DFT results

According to PBEsol ΔSCF on r2SCAN+rVV10 geometries, a surface Zn atom (bonded to 3 O, and to N of the adsorbate; 0.1 Å above the adsorbate-free surface's top heavy atom; one of 2 alike) beside the adsorbed product of the step Sn(NMe2)4 → Sn(NMe2)3* + NMe2* on bare wurtzite ZnO(10-10) (coverage 0.75 per nm²) (remark: its lab check passed, but had no case like this; the product may have lower forms) has a binding energy offset of the zinc 2p3/2 photoemission peak from the substrate's own peak of -0.07 eV.
According to HSE06 ΔSCF on r2SCAN+rVV10 geometries, a surface Zn atom (bonded to 3 S, and to Cl and Hf of the adsorbate; 0.5 Å below the adsorbate-free surface's top heavy atom) beside intact adsorbed HfCl4 on bare zinc-blende ZnS(110) (areal coverage of 0.82 per square nanometer) (remark: its lab check passed, but had no case like this) has a binding energy offset of the zinc 2p3/2 photoemission peak from the substrate's own peak of 0.23 eV.